compound & symmetry & system & theory & remark & result \\
\hline
silanol-terminated SiO2 (α-cristobalite, (101) face) with 4.9 single ≡Si–OH sites per nm² & - & N atom (in C10H26HfN3; bonded to 2 C and Hf; one of 2 alike) of the adsorbed product of the step O-Hf(NEt2)3* → O-Hf(NHEt)(NEt2)2* + CH2=CH2 (earlier: Hf(NEt2)4 binds at O-H and loses NEt2 as HNEt2), θ = 0.61 nm⁻² & r2SCAN ΔSCF on r2SCAN+rVV10 geometries & not checked against measurements; the product may have lower forms & core-level N 1s binding-energy shift (relative to N bonded to 2 C and Hf in gaseous Hf(NEt2)4) 0.10 eV; initial-state part of the N 1s shift (relative to N bonded to 2 C and Hf in gaseous Hf(NEt2)4) 0.56 eV \\
hydroxylated monoclinic HfO2(001), with 7.6 bridging OH per nm² & - & N atom (in C8H25N4Sn; bonded to 2 C and Sn) of reacted Sn(NMe2)4 (turned into C8H25N4Sn (with H from the slab, on Hf and O)), coverage 0.95 per nm² & HSE06 ΔSCF on r2SCAN+rVV10 geometries & not checked against measurements; other products may be lower & core-level N 1s binding-energy shift (relative to N bonded to 2 C and Sn in gaseous Sn(NMe2)4) -0.33 eV \\
hydroxylated monoclinic ZrO2 (-111) facet with 4.5 μ-OH groups per nm² & - & N atom (in C7H11NZr; bonded to 2 C and Zr, and to Zr of the surface) of the adsorbed product of the step O-H* + O-Zr(C5H5)(NMe2)2* → (O)2Zr(C5H5)(NMe2)* + HNMe2 (earlier: ZrCp(NMe2)3 binds at O-H and loses NMe2 as HNMe2), θ = 0.75 nm⁻² & HSE06 ΔSCF on r2SCAN+rVV10 geometries & not checked against measurements; the product may have lower forms & core-level N 1s binding-energy shift (relative to N bonded to 2 C and Zr in gaseous ZrCp(NMe2)3, a mean over 3 such atoms) -0.18 eV \\
clean NiSi(010) (Pnma setting, b the shortest axis) & - & N atom (bonded to 2 C and Zr; one of 2 alike) of intact adsorbed Zr(NEtMe)4, θ = 0.44 nm⁻² & r2SCAN ΔSCF on r2SCAN+rVV10 geometries & not checked against measurements; the thin slab distorts; the surface is metastable, as it has a lower form; partly dissociated, with a bond stretched by over 18% & core-level N 1s binding-energy shift (relative to N bonded to 2 C and Zr in gaseous Zr(NEtMe)4, after adding the adsorbate-free surface's work function) 0.02 eV; initial-state part of the N 1s shift (relative to N bonded to 2 C and Zr in gaseous Zr(NEtMe)4, after adding the adsorbate-free surface's work function) 1.82 eV; final-state (screening) part of the N 1s shift (relative to N bonded to 2 C and Zr in gaseous Zr(NEtMe)4, after adding the adsorbate-free surface's work function) -1.80 eV \\
clean amorphous InGaZnO4 & - & N atom (in C2H6N; bonded to 2 C, and to Ga of the surface) of the adsorbed product of the step Hf(NMe2)3* → Hf(NMe2)2* + NMe2* (earlier: Hf(NMe2)4 dissociates at its bond to NMe2), θ = 0.86 nm⁻² & PBEsol ΔSCF on r2SCAN+rVV10 geometries & not checked against measurements; one small patch, and a learned potential made the glass; the product may have lower forms & core-level N 1s binding-energy shift (relative to N bonded to 2 C and Hf in gaseous Hf(NMe2)4) 0.49 eV \\
wurtzite GaN & P63mc & Ge on Ga's site next to Mg on Ga's site, charge 0, atom: N with 1 Ge at 1.84 Å, 2 Ga at 1.95 to 1.96 Å and 1 Mg at 2.07 Å, 1.8 Å from the defect & PBEsol ΔSCF on r2SCAN geometries & such values missed their lab check & core-level N 1s binding-energy shift (relative to the perfect crystal) 0.00 eV \\
bare Cu(111) & - & N atom (bonded to 3 C and Al) of intact adsorbed AlH3(NMe3), coverage 1.14 per nm² & r2SCAN ΔSCF on r2SCAN+rVV10 geometries & not checked against measurements; at best metastable, as a reacted form is lower; the hole is probably overscreened in this small cell & core-level N 1s binding-energy shift (relative to N bonded to 3 C and Al in gaseous AlH3(NMe3), after adding the adsorbate-free surface's work function) -0.29 eV; final-state (screening) part of the N 1s shift (relative to N bonded to 3 C and Al in gaseous AlH3(NMe3), after adding the adsorbate-free surface's work function) -1.73 eV \\
fully strained Al0.25Ga0.75N on (0001) GaN & - & N atom (bonded to 4 Ga at 1.86 to 2.01 Å; 3.2 Å from the defect's centre; 4.2 Å into the GaN from the interface at the Ga face (0001) of GaN) at an N vacancy (charge +3; 4.2 Å into the GaN from the interface at the Ga face (0001) of GaN) in a stack & PBEsol ΔSCF on HSE06 geometries & atoms' shifts narrowly missed their lab check; one small model of the interface; the alloy is an ordered stand-in & core-level N 1s binding-energy shift (relative to the same atom without the defect) 1.13 eV; initial-state part of the N 1s shift (relative to the same atom without the defect) 1.26 eV; final-state (screening) part of the N 1s shift (relative to the same atom without the defect) -0.13 eV \\
w-aluminium nitride & - & Ti_Al-Be_Al pair, charge 0, atom: N with 1 Ti at 1.88 Å, 2 Al at 1.89 Å and 1 Be at 1.93 Å, 1.9 Å from the defect & HSE06 ΔSCF on r2SCAN geometries & such values missed their lab check & core-level N 1s binding-energy shift (relative to the perfect crystal) -0.14 eV \\
cubic indium monophosphide & F-43m & Si_In-N_P pair, charge +1, atom: N with 1 Si at 1.79 Å and 3 In at 2.39 Å, part of the defect & PBEsol ΔSCF on r2SCAN geometries & such values missed their lab check; one k-point can split like atoms by about 0.3 eV & core-level N 1s binding-energy shift (relative to N on P's site at charge 0) 0.63 eV \\
4H-carborundum & - & Sc_Si-N_C pair, 4H polytype, charge 0, on the C site with 4 Si at 1.88 to 1.90 Å and the Si site with 4 C at 1.88 to 1.89 Å, atom: N with 3 Si at 1.83 Å and 1 Sc at 2.11 Å, part of the defect & r2SCAN ΔSCF & such values missed their lab check & core-level N 1s binding-energy shift (relative to N on C's site at charge +1) -1.18 eV; initial-state part of the N 1s shift (relative to N on C's site at charge +1) -1.36 eV; final-state (screening) part of the N 1s shift (relative to N on C's site at charge +1) 0.18 eV \\
O-covered Ir(111) (0.25 ML, fcc sites, 2×2) & - & N atom (bonded to 3 C and Al) of intact adsorbed AlH3(NMe3), θ = 0.98 nm⁻² & RPBE ΔSCF on r2SCAN+rVV10 geometries & not checked against measurements; at best metastable, as a reacted form is lower & core-level N 1s binding-energy shift (relative to N bonded to 3 C and Al in gaseous AlH3(NMe3), after adding the adsorbate-free surface's work function) -1.60 eV \\
Si3N4 on the polar faces of GaN & - & N atom (bonded to 4 Ga at 1.93 to 1.97 Å; 3.2 Å from the defect's centre; 5.9 Å into the GaN from the interface at the N face (000-1) of GaN) at an N vacancy (charge -1; 6.0 Å into the GaN from the interface at the N face (000-1) of GaN) in a stack & r2SCAN ΔSCF on HSE06 geometries & atoms' shifts narrowly missed their lab check; one small model of the interface & core-level N 1s binding-energy shift (relative to the mean line inside the GaN without the defect) -0.56 eV \\
Ru(0001), with a full layer of H in fcc hollows & - & N atom (in C10H31N5Ta, which has no bond to the surface; bonded to 2 C and Ta; N-C 1.44 to 1.45 Å, N-Ta 2.02 Å) of reacted Ta(NMe2)5 (turned into C10H31N5Ta (with H from the slab, with no bond to the surface)), coverage 0.99 per nm² & r2SCAN ΔSCF on r2SCAN+rVV10 geometries & not checked against measurements; other products may be lower; the hole is probably overscreened in this small cell; a charge-transfer final state, so the main line may lie higher & core-level N 1s binding-energy shift (relative to N bonded to 2 C and Ta in gaseous Ta(NMe2)5, a mean over 5 such atoms, after adding the adsorbate-free surface's work function) 1.62 eV; final-state (screening) part of the N 1s shift (relative to N bonded to 2 C and Ta in gaseous Ta(NMe2)5, a mean over 5 such atoms, after adding the adsorbate-free surface's work function) -1.18 eV \\
Al2SiO5 on GaN(0001) & - & N atom (bonded to 1 Ge at 1.80 Å and 3 Ga at 2.00 to 2.08 Å; bonded to the added Ge; 1.5 Å into the GaN from the interface at the Ga face (0001) of GaN) at a Ga dangling bond (backed by three N) with Ge in place of the Ga (charge +2; 1.3 Å into the GaN from the interface at the Ga face (0001) of GaN) in a stack & PBEsol ΔSCF on HSE06 geometries & atoms' shifts narrowly missed their lab check; one small model of the interface & core-level N 1s binding-energy shift (relative to the mean line inside the GaN without the defect) 1.69 eV; initial-state part of the N 1s shift (relative to the mean line inside the GaN without the defect) 1.75 eV; final-state (screening) part of the N 1s shift (relative to the mean line inside the GaN without the defect) -0.06 eV \\
clean (111) surface of Cu2O & - & N atom (in H8NSi3; bonded to 3 Si) of reacted trisilylamine (split into H8NSi3 (on Cu and O) and H (on Cu)), θ = 0.81 nm⁻² & HSE06 ΔSCF on r2SCAN+rVV10 geometries & not checked against measurements; another termination may be more stable; the surface is metastable, as it has a lower form; other products may be lower & core-level N 1s binding-energy shift (relative to N bonded to 3 Si in gaseous SiH3(NSi2H6)) -0.53 eV \\